Calculated properties

[DD-PBE0 on HSE06 geometries] m-HfO2, barium atom occupying a hafnium lattice site, charge -1, spin 1/2, about C1 symmetry, nucleus: Hf with 7 O at 2.04 to 2.21 Å, 2.16 Å from the atom with the most spin (remark: this charge is never the stable one; the isotropic part lacks core polarization): isotropic ¹⁷⁷Hf hyperfine coupling a = -9.26 MHz, axial ¹⁷⁷Hf hyperfine coupling b (A∥ = a + 2b) = -0.49 MHz